When an O atom (of a hydroxyl; neighbours Ga at 2.00 Å (which has 4 O), Zn at 2.04 Å (4 O), Zn at 2.10 Å (4 O); H at 0.983 Å; 0.98 Å from the defect) at interstitial H (charge +1; as a hydroxyl; nearest metals Ga at 2.4 Å, Zn at 2.4 Å, Zn at 2.6 Å, Zn at 2.9 Å and Zn at 3.2 Å) in non-crystalline InGaZnO4 formed by cooling at 270 kelvin per picosecond is calculated with r2SCAN (remark: such values missed their lab check; a learned potential made the glass; the sign means little, as η is near 1), the ¹⁷O NMR quadrupolar coupling parameter C_Q is -5.48 MHz and the η (EFG) is 0.89.
When one HF molecule in densified SiO2 glass (at the transition state in the bottleneck of one simulation cell, within a ring of 10 Si and 10 O, centered 1.78 Å from the nearest atom of the unperturbed glass, shortest contact H···O 1.57 Å) is calculated with r2SCAN+rVV10 (remark: the glass is a bond-switching model), the net Bader charge on the molecule is -0.05 e, the intramolecular bond distance is 0.961 Å, the greatest distance moved by any atom of the glass is 0.60 Å and the deformation energy of the glass is 0.61 eV.